DFT results

## Lu2SnSe (lutetium tin selenide) (R-3m, no. 166), with the lattice vectors of La2SnSe
DFT-r2SCAN results
density of states within about 0.2 eV of the Fermi energy: 0.082 states/eV per atom

## ScSnTe (P4/nmm)
PET-OMat-S (machine-learned potential) results
formation enthalpy: -0.79 eV per atom

## NaCd2AlSe3S (Cm, no. 8)
mTASK results
calculated E_gap: 3.28 eV

## Na3Ag2AuC6 (C2/m)
vdW-DF2 results
atomic volume: 19.5 A^3/atom

## HgAlSF (P3m1, no. 156)
r2SCAN+D3(BJ) results
lowest optical phonon frequency at Γ (imaginary shown as negative): 25.57 cm^-1

## monoclinic gallium(III) oxide, (100)-plane biaxial strain: -1.2%
DFT-PBEsol results
low-frequency dielectric constant: 11.7
expt.: unstrained Ga2O3 (C2/m): static permittivity = 10 (approximate)

## CsTaOI3Br (P1, no. 1)
rVV10 results
lowest optical phonon frequency at Γ (imaginary shown as negative): 37.56 cm^-1

## AuCuGa2O4 (gold copper gallium oxide) (P-6m2, no. 187), at p = 4 GPa
DFT-HSE06 results
lowest optical phonon frequency at Γ (imaginary shown as negative): 47.65 cm^-1

## ordered CuAl0.5In0.5W2O8 (C2, no. 5)
HSEsol results
atomic volume: 10.9 A^3/atom

## tetragonal SrC2 (I4/mmm), -3% biaxial strain in the (001) plane
SCAN0 results
calculated E_gap: 3.68 eV

## NaSbOCl4 (C2/m, no. 12)
HSE06+D3(BJ) results
formation enthalpy: -1.26 eV per atom

## intermetallic Nb4Al3 (P6/mmm, no. 191)
DFT-PBEsol results
atomic volume: 16.5 A^3/atom

## SrNi2Si2 (strontium nickel silicide) (I4/mmm, no. 139), (001)-plane biaxial strain: -3.6%
DFT-PBEsol results
lowest optical phonon frequency at Γ (imaginary shown as negative): 154.9 cm^-1

## CaZr2TeO8 (Cmmm, no. 65), (001)-plane biaxial strain: +1.5%
r2SCAN+rVV10 results
E_strained − E_unstrained: 5.722 meV per atom
avg. in-plane stress (+ = tension): 4.719 GPa

## HfAu2Zn (Fm-3m)
DFT-HSE06 results
calculated E_gap: 0.00 eV

## intermetallic NbRuIrCo (Pmmm, no. 47)
RPA@r2SCAN results
formation enthalpy: -0.31 eV per atom